DFT results

Within DFT-r2SCAN, a neutral H interstitial in In3GaAs4 in R3m (48-atom cell, from the pure elements) (remark: doubtful) is found to have a defect formation energy of 1.2 eV.